According to scalar-relativistic LDA, an isolated pair of neutral Sc and Ba atoms (lowest electronic state found, relative to the separate atoms) (remark: not checked against measurements) has an interaction energy (0.25 Å apart) of 11664.6 eV, an interaction energy (0.3 Å apart) of 7493.1 eV, an interaction energy (0.35 Å apart) of 5060.0 eV, an interaction energy (0.4 Å apart) of 3564.5 eV, an interaction energy (0.45 Å apart) of 2599.4 eV and an interaction energy (0.5 Å apart) of 1914.7 eV.
According to r2SCAN, Mg_i in hexagonal gallium mononitride has a distance from the Mg atom to its nearest neighbour, N (charge +2) of 2.03 Å.
At the CCSD(T)//PBE0-D3(BJ) level, the gas-phase reaction TaCl5 + SiH4 → TaHCl4 + SiH3Cl (remark: not checked against measurements) shows an activation enthalpy at 298 K (one step, from separated reactants) of 76.4 kJ/mol.
At the r2SCAN+rVV10 level, the reaction Al-N + H2O → Al-OH + H-N of one molecule with one Al-N bond in amorphous AlN network (at one 1.83 Å bond picked as typical, with the attacked Al bonded to 4 N, and the leaving N to 4 Al at angles of 104°, 108° and 114° to the bond) (remark: this method missed its lab check on reaction energies; a learned potential made the glass; other bonds change too; the search is unsure in glasses with a metal; the molecule falls apart with no barrier; the attacked bond doesn't fully break) shows a reaction energy (from the free gas and the empty glass, negative if favourable) of 1.86 eV.